Relaxed structures from a DFT study of Zr at the coincidence interface of Rh(111) with β-Si3N4(0001)

They can include metastable forms and reference structures, such as a clean host or a free molecule. Learned potentials proposed many of the starting structures, and made any amorphous part.

A slab (N96Rh125Si72Zr), relaxed in r2SCAN with the first 67 atoms held:
294
Lattice="13.4368 0 0 -6.7184 11.6366 0 0 0 34" pbc="T T F"
N 11.208 1.063 15.329
N 2.041 1.396 15.323
N 6.912 1.42 15.329
N 4.489 4.951 15.323
N 0.187 5.293 15.323
N 8.804 5.268 15.328
N -2.246 8.872 15.328
N 6.876 9.137 15.328
N 2.033 9.157 15.329
Si 5.164 1.599 15.392
Si -1.199 2.487 15.392
Si 9.484 3.669 15.429
Si -1.53 5.523 15.445
Si 5.546 6.323 15.445
Si 2.751 7.554 15.392
Si 5.152 9.348 15.429
Si -1.201 10.26 15.429
Si -4.018 11.432 15.445
N -2.229 3.907 15.501
N 4.496 7.736 15.501
N -2.269 11.634 15.501
N 2.239 3.88 16.629
N 8.957 0.001 16.717
Si 1.521 2.249 16.732
N -0.155 2.424 16.71
N 4.697 2.535 16.71
Si 4.01 4.074 16.732
Si 1.185 5.317 16.732
N 2.175 6.682 16.71
N -4.48 7.759 16.713
Si 10.708 0.245 16.761
Si 7.87 1.396 16.761
N 9.006 2.753 16.848
Si 8.342 6.039 16.802
N 6.59 6.101 16.846
N -1.86 6.539 16.846
Si -2.683 8.087 16.802
Si 7.775 9.151 16.802
Si 1.574 9.999 16.761
N 4.597 10.22 16.848
N -0.169 10.304 16.848
N -4.733 10.638 16.846
Rh 6.217 4.757 18.527
Rh -0.51 6.887 18.527
Rh -5.709 11.633 18.527
Rh 10.272 2.327 18.563
Rh 8.904 4.658 18.646
Rh -1.767 9.263 18.646
Rh 3.595 9.336 18.563
Rh 6.298 9.356 18.646
Rh -0.433 11.614 18.563
Rh -0.466 2.344 18.696
Rh 4.921 2.306 18.696
Rh 2.261 6.99 18.696
Rh 3.647 0.03 18.823
Rh 8.957 0.001 18.842
Rh 11.728 0.05 18.779
Rh 7.529 2.376 18.779
Rh -1.799 4.586 18.823
Rh -3.114 6.835 18.813
Rh 4.869 7.025 18.823
Rh 7.474 7.038 18.813
Rh 0.896 9.214 18.779
Rh -4.362 9.404 18.813
Rh 2.267 2.317 18.878
Rh 0.871 4.637 18.878
Rh 3.578 4.686 18.878
Zr 13.143 0.083 5.927
N 4.478 0.022 6.518
N 11.181 3.881 6.507
N 4.537 7.795 6.505
Si -1.087 2.474 6.605
Si 5.2 9.518 6.632
N 6.962 1.427 6.686
N 4.524 4.928 6.707
N 0.196 5.3 6.694
N 8.712 5.295 6.713
N -2.279 8.84 6.694
N 2.024 9.159 6.699
N 11.529 0.922 6.845
N 1.702 1.105 6.75
N 6.939 9.723 6.816
Si -1.389 5.316 6.941
Si 2.851 7.803 6.941
Si 5.388 1.458 6.952
Si 9.533 3.94 6.973
Si 5.285 6.319 6.973
Si -1.407 10.158 6.954
Si -3.891 11.582 7.045
N 2.251 3.833 8.012
Si 3.992 4.072 8.048
Si 1.208 5.28 8.033
N 8.921 7.784 8.046
N 8.97 0.016 8.055
Si 10.709 0.147 8.149
Si 7.946 1.432 8.06
Si 1.476 2.258 8.089
N 4.638 2.397 8.148
Si 8.234 6.162 8.067
N 2.312 6.69 8.139
Si -2.758 7.956 8.057
Si 7.923 9.224 8.127
Si 1.556 10.03 8.052
N -0.222 2.572 8.187
N 9.036 2.823 8.165
N -2.065 6.321 8.155
N 6.485 6.437 8.178
N 4.602 10.152 8.211
N -0.222 10.271 8.163
N -4.319 10.527 8.278
N 4.508 0.004 9.596
N 11.218 1.02 9.601
N 1.983 1.401 9.582
N 6.972 1.482 9.572
Si 5.226 1.616 9.634
Si -1.212 2.467 9.588
Si 9.444 3.717 9.637
N -2.243 3.908 9.575
N 4.515 4.864 9.574
N 8.68 5.303 9.584
N 0.252 5.356 9.565
Si -1.501 5.509 9.626
Si 5.506 6.322 9.643
Si 2.709 7.575 9.618
N 4.465 7.739 9.59
N -2.207 8.752 9.581
N 1.959 9.169 9.577
N 6.948 9.225 9.601
Si 5.185 9.356 9.609
Si -1.195 10.185 9.639
Si -3.963 11.462 9.703
N 8.961 0 11.022
Si 10.713 0.183 11.034
Si 7.934 1.423 11.021
Si 1.515 2.275 11.023
N -0.233 2.454 11.041
N 4.71 2.458 11.049
N 2.238 3.877 11.013
Si 3.985 4.066 11.02
Si 1.201 5.3 11.015
Si 8.245 6.154 11.03
N 2.231 6.725 11.049
N -4.478 7.76 11.03
Si -2.73 7.947 11.029
Si 7.916 9.173 11.043
Si 1.534 10.03 11.022
N 8.957 2.855 11.062
N -2.002 6.347 11.062
N 6.493 6.33 11.069
N -0.221 10.207 11.066
N 4.707 10.208 11.064
N -4.48 10.6 11.101
N 4.476 0.001 12.523
N 11.215 1.024 12.478
N 1.994 1.411 12.471
N 6.946 1.443 12.467
Si 5.193 1.608 12.496
Si -1.202 2.461 12.487
Si 9.454 3.695 12.512
N -2.239 3.885 12.517
N 4.499 4.903 12.468
N 0.221 5.324 12.466
N 8.723 5.294 12.477
Si -1.529 5.493 12.515
Si 5.52 6.337 12.521
Si 2.732 7.568 12.492
N 4.481 7.754 12.522
N -2.224 8.789 12.477
N 1.999 9.171 12.471
N 6.937 9.193 12.486
Si 5.185 9.364 12.51
Si -1.204 10.219 12.514
Si -3.993 11.449 12.542
N 8.957 0.001 13.937
Si 10.707 0.183 13.913
Si 7.925 1.423 13.91
Si 1.52 2.272 13.909
N -0.228 2.454 13.923
N 4.709 2.46 13.923
N 2.239 3.881 13.921
Si 3.991 4.067 13.907
Si 1.2 5.306 13.905
Si 8.258 6.145 13.923
N 2.234 6.729 13.923
N -4.478 7.759 13.944
Si -2.731 7.959 13.923
Si 7.909 9.168 13.927
Si 1.525 10.03 13.91
N 8.961 2.844 13.955
N 6.509 6.317 13.964
N -2.006 6.358 13.961
N -0.224 10.22 13.956
N 4.697 10.211 13.957
N -4.504 10.598 13.973
Rh 11.618 1.544 20.849
Rh 2.249 8.556 20.85
Rh 0.89 1.524 20.923
Rh 6.286 1.527 20.851
Rh 4.947 3.885 20.922
Rh 0.877 6.218 20.921
Rh 8.921 6.186 20.914
Rh -3.104 8.508 20.913
Rh 4.916 8.554 20.949
Rh 7.617 8.569 20.913
Rh 3.631 1.54 20.979
Rh 8.952 1.556 20.959
Rh -0.479 3.837 20.98
Rh 2.238 3.872 21.032
Rh 7.598 3.891 20.963
Rh 10.287 3.853 20.952
Rh -1.786 6.184 20.963
Rh 3.564 6.249 20.98
Rh 6.25 6.205 20.964
Rh -0.454 8.508 20.965
Rh 0.889 10.849 20.958
Rh -4.467 10.873 20.963
Rh -1.767 10.855 20.953
Rh 3.593 10.857 20.961
Rh 6.292 10.863 20.966
Rh -0.441 0.772 23.134
Rh 2.244 0.773 23.149
Rh 4.942 0.772 23.141
Rh 7.616 0.775 23.129
Rh 10.303 0.767 23.128
Rh 6.266 3.104 23.134
Rh 8.947 3.105 23.144
Rh 11.637 3.083 23.143
Rh -0.449 5.42 23.149
Rh 4.921 5.428 23.149
Rh 10.289 5.416 23.131
Rh 0.89 7.746 23.134
Rh 3.574 7.767 23.141
Rh 6.268 7.768 23.129
Rh 8.957 7.752 23.093
Rh -3.122 10.074 23.132
Rh -0.45 10.068 23.145
Rh 2.234 10.079 23.13
Rh 4.938 10.086 23.146
Rh 0.886 3.099 23.167
Rh 3.585 3.091 23.167
Rh 2.244 5.434 23.165
Rh 7.595 5.434 23.152
Rh -1.791 7.734 23.153
Rh -5.806 10.091 23.155
Rh -0.458 2.318 25.312
Rh 2.241 2.321 25.339
Rh 4.934 2.316 25.312
Rh 7.611 2.317 25.324
Rh 10.294 2.318 25.305
Rh -1.798 4.644 25.324
Rh 0.894 4.646 25.339
Rh 6.268 4.643 25.323
Rh 8.953 4.648 25.319
Rh 3.58 4.65 25.337
Rh -3.144 6.973 25.299
Rh -0.443 6.977 25.324
Rh 2.241 6.987 25.311
Rh 4.925 6.983 25.324
Rh 7.614 6.986 25.298
Rh -4.472 9.299 25.3
Rh -1.789 9.3 25.321
Rh 0.9 9.304 25.324
Rh 3.584 9.31 25.305
Rh 6.272 9.305 25.321
Rh -5.828 11.635 25.324
Rh -3.129 11.627 25.325
Rh -0.444 11.628 25.304
Rh 2.239 11.63 25.312
Rh 4.924 11.635 25.324
Rh 0.895 1.548 27.476
Rh 3.587 1.544 27.48
Rh 6.271 1.544 27.472
Rh 8.955 1.545 27.471
Rh 11.64 1.551 27.472
Rh -0.455 3.874 27.481
Rh 2.239 3.877 27.493
Rh 4.927 3.876 27.476
Rh 7.612 3.878 27.478
Rh 10.298 3.877 27.476
Rh -1.791 6.206 27.461
Rh 0.896 6.205 27.474
Rh 3.584 6.209 27.48
Rh 6.272 6.203 27.461
Rh 8.956 6.206 27.461
Rh -3.139 8.528 27.462
Rh -0.449 8.529 27.479
Rh 2.243 8.533 27.471
Rh 4.927 8.533 27.476
Rh 7.617 8.529 27.463
Rh -4.483 10.858 27.462
Rh -1.791 10.857 27.476
Rh 0.899 10.858 27.471
Rh 3.581 10.862 27.472
Rh 6.271 10.859 27.478

A slab (N96Rh124Si72Zr), relaxed in r2SCAN with the first 67 atoms held:
293
Lattice="13.4368 0 0 -6.7184 11.6366 0 0 0 34" pbc="T T F"
N 11.208 1.063 15.329
N 2.041 1.396 15.323
N 6.912 1.42 15.329
N 4.489 4.951 15.323
N 0.187 5.293 15.323
N 8.804 5.268 15.328
N -2.246 8.872 15.328
N 6.876 9.137 15.328
N 2.033 9.157 15.329
Si 5.164 1.599 15.392
Si -1.199 2.487 15.392
Si 9.484 3.669 15.429
Si -1.53 5.523 15.445
Si 5.546 6.323 15.445
Si 2.751 7.554 15.392
Si 5.152 9.348 15.429
Si -1.201 10.26 15.429
Si -4.018 11.432 15.445
N -2.229 3.907 15.501
N 4.496 7.736 15.501
N -2.269 11.634 15.501
N 2.239 3.88 16.629
N 8.957 0.001 16.717
Si 1.521 2.249 16.732
N -0.155 2.424 16.71
N 4.697 2.535 16.71
Si 4.01 4.074 16.732
Si 1.185 5.317 16.732
N 2.175 6.682 16.71
N -4.48 7.759 16.713
Si 10.708 0.245 16.761
Si 7.87 1.396 16.761
N 9.006 2.753 16.848
Si 8.342 6.039 16.802
N 6.59 6.101 16.846
N -1.86 6.539 16.846
Si -2.683 8.087 16.802
Si 7.775 9.151 16.802
Si 1.574 9.999 16.761
N 4.597 10.22 16.848
N -0.169 10.304 16.848
N -4.733 10.638 16.846
Rh 6.217 4.757 18.527
Rh -0.51 6.887 18.527
Rh -5.709 11.633 18.527
Rh 10.272 2.327 18.563
Rh 8.904 4.658 18.646
Rh -1.767 9.263 18.646
Rh 3.595 9.336 18.563
Rh 6.298 9.356 18.646
Rh -0.433 11.614 18.563
Rh -0.466 2.344 18.696
Rh 4.921 2.306 18.696
Rh 2.261 6.99 18.696
Rh 3.647 0.03 18.823
Rh 8.957 0.001 18.842
Rh 11.728 0.05 18.779
Rh 7.529 2.376 18.779
Rh -1.799 4.586 18.823
Rh -3.114 6.835 18.813
Rh 4.869 7.025 18.823
Rh 7.474 7.038 18.813
Rh 0.896 9.214 18.779
Rh -4.362 9.404 18.813
Rh 2.267 2.317 18.878
Rh 0.871 4.637 18.878
Rh 3.578 4.686 18.878
N 4.478 -0.001 6.5
N 11.195 3.881 6.5
N 4.48 7.76 6.5
N 11.188 1.039 6.699
N 2.023 1.425 6.702
N 6.942 1.414 6.7
N 4.473 4.921 6.702
N 0.22 5.295 6.702
N 8.74 5.308 6.706
N -2.248 8.796 6.706
N 2.022 9.186 6.7
N 6.943 9.172 6.706
Si 5.36 1.446 6.942
Si 12.006 2.394 6.942
Si 9.504 3.922 6.949
Si 2.786 7.801 6.942
Si 5.361 9.204 6.949
Si -1.43 10.15 6.949
Si 2.787 0.04 6.95
Si -1.36 5.325 6.95
Si 5.29 6.274 6.95
N 8.957 0.001 8.093
Si 10.698 0.184 8.063
Si 7.928 1.417 8.063
Si 1.528 2.28 8.063
N 2.239 3.88 8.094
Si 3.98 4.064 8.063
Si 1.208 5.296 8.063
Si 8.245 6.16 8.07
N -4.48 7.759 8.101
Si -2.739 7.942 8.07
Si 7.928 9.175 8.07
Si 1.527 10.039 8.063
N 4.666 2.42 8.158
N -0.239 2.508 8.158
N 9.008 2.833 8.165
N -2.054 6.299 8.168
N 6.48 6.388 8.168
N 2.289 6.712 8.158
N 4.666 10.178 8.165
N -0.239 10.266 8.165
N -4.428 10.59 8.168
N 4.478 0.001 9.571
N 11.226 0.994 9.582
N 1.966 1.417 9.583
N 6.963 1.469 9.582
Si 5.214 1.614 9.626
Si -1.211 2.436 9.626
Si 9.432 3.71 9.635
N -2.241 3.88 9.571
N 4.508 4.874 9.583
N 0.243 5.348 9.583
N 8.683 5.297 9.589
Si -1.506 5.494 9.638
Si 5.509 6.316 9.638
Si 2.713 7.589 9.626
N 4.479 7.759 9.571
N -2.211 8.752 9.589
N 1.964 9.177 9.582
N 6.962 9.227 9.589
Si 5.214 9.372 9.635
Si -1.211 10.194 9.635
Si -4.005 11.467 9.638
N 8.957 0.001 11.033
Si 10.702 0.185 11.024
Si 7.925 1.42 11.024
Si 1.527 2.274 11.024
N -0.227 2.454 11.05
N 4.707 2.458 11.05
N 2.239 3.88 11.036
Si 3.985 4.066 11.024
Si 1.204 5.299 11.024
Si 8.246 6.154 11.032
N 2.236 6.729 11.049
N -4.48 7.759 11.043
Si -2.735 7.945 11.032
Si 7.923 9.177 11.032
Si 1.526 10.034 11.024
N 8.956 2.85 11.063
N -2.012 6.338 11.066
N 6.493 6.332 11.066
N -0.228 10.212 11.062
N 4.706 10.214 11.062
N -4.483 10.606 11.066
N 4.475 -0.001 12.517
N 11.214 1.024 12.471
N 1.995 1.408 12.472
N 6.943 1.444 12.471
Si 5.189 1.607 12.494
Si -1.205 2.461 12.494
Si 9.451 3.693 12.512
N -2.24 3.884 12.517
N 4.501 4.905 12.472
N 0.22 5.327 12.472
N 8.72 5.291 12.479
Si -1.53 5.494 12.52
Si 5.521 6.337 12.52
Si 2.732 7.571 12.494
N 4.481 7.757 12.517
N -2.224 8.787 12.479
N 1.996 9.172 12.471
N 6.939 9.199 12.479
Si 5.189 9.364 12.512
Si -1.206 10.219 12.512
Si -3.993 11.445 12.52
N 8.957 0.001 13.94
Si 10.706 0.185 13.91
Si 7.924 1.423 13.91
Si 1.523 2.269 13.908
N -0.227 2.453 13.924
N 4.707 2.458 13.924
N 2.239 3.88 13.926
Si 3.992 4.066 13.908
Si 1.202 5.305 13.907
Si 8.258 6.146 13.923
N 2.236 6.729 13.924
N -4.48 7.759 13.947
Si -2.733 7.96 13.923
Si 7.91 9.171 13.923
Si 1.523 10.031 13.91
N 8.962 2.843 13.956
N 6.508 6.319 13.963
N -2.008 6.358 13.963
N -0.225 10.221 13.956
N 4.698 10.213 13.956
N -4.502 10.599 13.964
Rh 0.894 1.528 20.928
Rh 6.284 1.528 20.852
Rh 11.619 1.544 20.851
Rh 4.971 3.894 20.897
Rh 0.877 6.218 20.923
Rh 8.922 6.188 20.916
Rh -3.104 8.51 20.912
Rh 2.249 8.557 20.851
Rh 4.915 8.556 20.95
Rh 7.615 8.569 20.912
Rh -4.467 10.859 20.943
Rh 3.629 1.545 20.983
Rh 8.953 1.556 20.958
Rh -0.496 3.844 20.961
Rh 2.241 3.876 21.034
Rh 7.603 3.893 20.965
Rh 10.282 3.854 20.953
Rh -1.787 6.187 20.965
Rh 3.564 6.248 20.983
Rh 6.251 6.21 20.966
Rh -0.453 8.511 20.966
Rh -1.767 10.86 20.956
Rh 0.889 10.85 20.959
Rh 3.591 10.858 20.963
Rh 6.29 10.866 20.97
Rh -0.433 0.777 23.145
Rh 2.243 0.762 23.136
Rh 7.615 0.776 23.132
Rh 10.304 0.769 23.131
Rh 6.27 3.107 23.139
Rh 8.946 3.109 23.138
Rh 11.634 3.085 23.149
Rh 10.292 5.417 23.131
Rh -1.794 7.735 23.148
Rh 0.889 7.746 23.136
Rh -4.48 7.759 23.093
Rh 3.573 7.766 23.144
Rh 6.27 7.769 23.126
Rh -3.12 10.075 23.137
Rh -0.451 10.071 23.147
Rh 2.234 10.079 23.131
Rh 4.939 10.089 23.149
Rh 4.933 0.78 23.153
Rh 0.875 3.106 23.156
Rh 3.597 3.101 23.158
Rh -0.45 5.423 23.153
Rh 2.245 5.423 23.178
Rh 4.923 5.431 23.154
Rh 7.594 5.436 23.152
Rh -5.81 10.091 23.16
Rh 11.639 0.001 25.329
Rh -0.488 2.321 25.328
Rh 4.966 2.319 25.329
Rh 7.646 2.319 25.326
Rh 10.261 2.321 25.306
Rh -1.804 4.648 25.328
Rh 6.274 4.647 25.327
Rh 8.954 4.656 25.319
Rh -3.15 6.972 25.297
Rh -0.461 7.005 25.326
Rh 2.241 6.991 25.315
Rh 4.943 7.013 25.326
Rh 7.62 6.985 25.296
Rh -4.472 9.295 25.304
Rh -1.774 9.275 25.323
Rh 0.903 9.308 25.329
Rh 3.579 9.313 25.309
Rh 6.255 9.28 25.325
Rh -5.842 11.616 25.339
Rh -3.113 11.607 25.339
Rh -0.44 11.63 25.307
Rh 2.239 11.627 25.317
Zr 2.243 2.324 25.448
Rh 0.877 4.671 25.355
Rh 3.596 4.676 25.356
Rh 6.293 1.543 27.478
Rh 8.955 1.543 27.485
Rh 11.619 1.55 27.478
Rh -0.447 3.874 27.495
Rh 4.918 3.875 27.49
Rh 7.613 3.881 27.48
Rh 10.298 3.881 27.478
Rh -1.794 6.208 27.463
Rh 0.887 6.227 27.48
Rh 3.593 6.23 27.486
Rh 6.274 6.205 27.463
Rh 8.956 6.21 27.465
Rh -3.139 8.529 27.464
Rh -0.445 8.532 27.493
Rh 2.242 8.535 27.48
Rh 4.922 8.537 27.49
Rh 7.617 8.528 27.464
Rh -1.777 10.841 27.481
Rh 6.257 10.843 27.485
Rh -4.483 10.873 27.471
Rh 0.901 10.858 27.479
Rh 3.579 10.862 27.479
Rh 0.856 1.529 27.565
Rh 3.619 1.528 27.568
Rh 2.237 3.913 27.575

A slab (N96Rh125Si72Zr), relaxed in r2SCAN with the first 67 atoms held:
294
Lattice="13.4368 0 0 -6.7184 11.6366 0 0 0 34" pbc="T T F"
N 11.208 1.063 15.329
N 2.041 1.396 15.323
N 6.912 1.42 15.329
N 4.489 4.951 15.323
N 0.187 5.293 15.323
N 8.804 5.268 15.328
N -2.246 8.872 15.328
N 6.876 9.137 15.328
N 2.033 9.157 15.329
Si 5.164 1.599 15.392
Si -1.199 2.487 15.392
Si 9.484 3.669 15.429
Si -1.53 5.523 15.445
Si 5.546 6.323 15.445
Si 2.751 7.554 15.392
Si 5.152 9.348 15.429
Si -1.201 10.26 15.429
Si -4.018 11.432 15.445
N -2.229 3.907 15.501
N 4.496 7.736 15.501
N -2.269 11.634 15.501
N 2.239 3.88 16.629
N 8.957 0.001 16.717
Si 1.521 2.249 16.732
N -0.155 2.424 16.71
N 4.697 2.535 16.71
Si 4.01 4.074 16.732
Si 1.185 5.317 16.732
N 2.175 6.682 16.71
N -4.48 7.759 16.713
Si 10.708 0.245 16.761
Si 7.87 1.396 16.761
N 9.006 2.753 16.848
Si 8.342 6.039 16.802
N 6.59 6.101 16.846
N -1.86 6.539 16.846
Si -2.683 8.087 16.802
Si 7.775 9.151 16.802
Si 1.574 9.999 16.761
N 4.597 10.22 16.848
N -0.169 10.304 16.848
N -4.733 10.638 16.846
Rh 6.217 4.757 18.527
Rh -0.51 6.887 18.527
Rh -5.709 11.633 18.527
Rh 10.272 2.327 18.563
Rh 8.904 4.658 18.646
Rh -1.767 9.263 18.646
Rh 3.595 9.336 18.563
Rh 6.298 9.356 18.646
Rh -0.433 11.614 18.563
Rh -0.466 2.344 18.696
Rh 4.921 2.306 18.696
Rh 2.261 6.99 18.696
Rh 3.647 0.03 18.823
Rh 8.957 0.001 18.842
Rh 11.728 0.05 18.779
Rh 7.529 2.376 18.779
Rh -1.799 4.586 18.823
Rh -3.114 6.835 18.813
Rh 4.869 7.025 18.823
Rh 7.474 7.038 18.813
Rh 0.896 9.214 18.779
Rh -4.362 9.404 18.813
Rh 2.267 2.317 18.878
Rh 0.871 4.637 18.878
Rh 3.578 4.686 18.878
Zr 6.881 4.146 6.21
Si 6.126 7.018 6.447
N 4.423 7.848 6.421
N 4.488 0.221 6.532
N 4.82 3.724 6.547
N -2.223 3.898 6.492
Si 9.416 3.615 6.614
N 11.195 1.069 6.699
N 1.931 1.433 6.675
N 0.215 5.356 6.686
N 1.991 9.2 6.712
N 6.813 1.994 6.85
N 6.736 8.821 6.824
N -2.283 8.979 6.755
Si 2.796 0.111 6.94
Si 5.125 1.971 6.931
Si 12.006 2.435 6.936
N 8.627 5.144 6.853
Si 2.78 7.816 6.919
Si -1.366 5.311 6.955
Si 5.141 9.277 6.981
Si -1.479 10.356 6.996
N 8.889 0.053 8.035
N 2.211 3.891 8.046
Si 1.2 5.318 8.041
Si 10.635 0.288 8.075
Si 7.888 1.504 8.113
Si 1.485 2.278 8.055
Si 3.946 3.879 8.09
N -2.067 6.328 8.14
N 6.521 6.292 8.084
N 2.333 6.696 8.123
N -4.458 7.755 8.067
Si -2.706 7.992 8.056
Si 7.921 9.127 8.102
Si 1.496 10.07 8.06
N -4.516 10.602 8.111
N -0.257 2.533 8.168
N 9.054 2.806 8.207
Si 8.312 6.143 8.167
N 4.663 10.292 8.209
N -0.253 10.354 8.187
N 4.416 2.258 8.451
N 4.514 4.855 9.491
Si 5.509 6.305 9.519
N 4.497 7.784 9.505
N 11.197 1.04 9.599
N 1.902 1.39 9.578
N 6.919 1.452 9.618
Si -1.215 2.468 9.637
Si 9.468 3.695 9.612
N -2.218 3.909 9.58
N 8.729 5.295 9.63
N 0.247 5.381 9.566
Si -1.506 5.519 9.625
Si 2.728 7.597 9.594
N -2.203 8.726 9.595
N 1.962 9.188 9.566
N 6.962 9.216 9.591
Si 5.213 9.391 9.648
Si -4.063 11.444 9.633
N -2.295 11.543 9.643
Si 5.162 1.505 9.737
Si -1.221 10.168 9.657
N 8.954 0.003 11.025
Si 10.696 0.203 11.03
Si 7.922 1.43 11.035
Si 1.518 2.269 11.02
N 2.245 3.877 10.998
Si 3.998 4.049 10.992
Si 1.213 5.305 11.005
Si 8.227 6.144 11.046
N 6.471 6.316 11.007
N 2.256 6.734 11.023
N 8.946 7.752 11.037
Si -2.741 7.934 11.038
Si 7.915 9.166 11.05
Si 1.525 10.034 11.022
N 4.698 2.437 11.117
N -0.231 2.467 11.059
N 8.959 2.854 11.064
N -2.009 6.342 11.067
N -0.227 10.196 11.073
N 4.713 10.23 11.068
N -4.518 10.599 11.074
N 4.498 4.903 12.443
N 11.213 1.028 12.479
N 1.99 1.407 12.469
N 6.947 1.439 12.488
Si 5.193 1.605 12.538
Si -1.208 2.469 12.501
Si 9.447 3.693 12.51
N -2.243 3.889 12.522
N 0.229 5.332 12.458
N 8.705 5.29 12.487
Si -1.525 5.494 12.516
Si 5.518 6.334 12.482
Si 2.734 7.571 12.482
N 4.481 7.759 12.494
N -2.236 8.787 12.479
N 2.002 9.172 12.467
N 6.93 9.184 12.486
Si 5.184 9.364 12.516
Si -1.208 10.214 12.52
Si -3.997 11.444 12.521
N -2.244 11.631 12.539
Si 10.706 0.185 13.914
Si 7.931 1.423 13.918
Si 1.524 2.27 13.906
N -0.226 2.457 13.926
N 4.706 2.466 13.945
N 2.24 3.882 13.914
Si 3.992 4.073 13.898
Si 1.202 5.307 13.902
Si 8.248 6.145 13.927
N 6.498 6.318 13.946
N 2.239 6.73 13.916
N 8.954 7.756 13.947
Si -2.736 7.957 13.926
Si 7.909 9.168 13.928
Si 1.525 10.029 13.91
N 2.241 11.634 13.94
N 8.965 2.843 13.958
N -2.004 6.359 13.961
N -0.223 10.214 13.958
N 4.697 10.212 13.957
N -4.507 10.599 13.964
Rh 11.618 1.544 20.849
Rh 2.249 8.556 20.85
Rh 0.89 1.524 20.922
Rh 6.286 1.527 20.851
Rh 4.948 3.885 20.922
Rh 0.877 6.218 20.921
Rh 8.922 6.186 20.914
Rh -3.104 8.508 20.913
Rh 4.916 8.555 20.949
Rh 7.617 8.569 20.913
Rh 3.631 1.54 20.979
Rh 8.953 1.556 20.958
Rh -0.479 3.837 20.98
Rh 2.239 3.873 21.032
Rh 7.598 3.891 20.963
Rh 10.287 3.853 20.952
Rh -1.785 6.184 20.962
Rh 3.565 6.249 20.979
Rh 6.25 6.205 20.964
Rh -0.454 8.508 20.964
Rh 0.889 10.849 20.958
Rh -4.467 10.873 20.963
Rh -1.767 10.855 20.953
Rh 3.593 10.857 20.961
Rh 6.292 10.863 20.966
Rh -0.44 0.772 23.133
Rh 2.244 0.774 23.149
Rh 4.942 0.772 23.14
Rh 7.616 0.775 23.129
Rh 10.303 0.767 23.128
Rh 6.266 3.105 23.134
Rh 8.947 3.105 23.144
Rh 11.637 3.083 23.143
Rh -0.449 5.42 23.149
Rh 4.921 5.428 23.148
Rh 10.289 5.417 23.131
Rh 0.89 7.747 23.134
Rh 3.574 7.767 23.14
Rh 6.268 7.768 23.129
Rh 8.957 7.752 23.093
Rh -3.122 10.074 23.131
Rh -0.45 10.068 23.144
Rh 2.234 10.079 23.129
Rh 4.938 10.086 23.145
Rh 0.887 3.099 23.166
Rh 3.585 3.091 23.167
Rh 2.244 5.434 23.165
Rh 7.595 5.435 23.152
Rh -1.79 7.734 23.152
Rh -5.806 10.091 23.155
Rh 11.643 -0.001 25.324
Rh -0.458 2.319 25.312
Rh 2.241 2.321 25.338
Rh 4.934 2.316 25.312
Rh 7.611 2.317 25.324
Rh 10.294 2.319 25.304
Rh -1.798 4.644 25.324
Rh 0.894 4.647 25.338
Rh 6.268 4.644 25.323
Rh 8.954 4.649 25.319
Rh 3.58 4.651 25.336
Rh -3.143 6.973 25.298
Rh -0.443 6.977 25.323
Rh 2.241 6.987 25.311
Rh 4.925 6.984 25.323
Rh 7.614 6.986 25.297
Rh -4.472 9.299 25.3
Rh -1.789 9.3 25.32
Rh 0.9 9.304 25.324
Rh 3.584 9.311 25.304
Rh 6.272 9.306 25.32
Rh -5.828 11.635 25.324
Rh -3.128 11.628 25.324
Rh -0.443 11.628 25.304
Rh 2.239 11.63 25.312
Rh 0.895 1.548 27.476
Rh 3.587 1.545 27.479
Rh 6.271 1.544 27.472
Rh 8.955 1.546 27.47
Rh 11.64 1.552 27.471
Rh -0.455 3.874 27.481
Rh 2.239 3.877 27.492
Rh 4.927 3.876 27.475
Rh 7.612 3.878 27.477
Rh 10.299 3.878 27.475
Rh -1.791 6.206 27.46
Rh 0.896 6.206 27.474
Rh 3.584 6.209 27.479
Rh 6.272 6.203 27.46
Rh 8.956 6.207 27.46
Rh -3.138 8.529 27.462
Rh -0.449 8.529 27.479
Rh 2.243 8.534 27.471
Rh 4.927 8.533 27.475
Rh 7.617 8.529 27.463
Rh -4.482 10.859 27.462
Rh -1.791 10.857 27.476
Rh 0.9 10.859 27.471
Rh 3.581 10.863 27.472
Rh 6.271 10.86 27.478
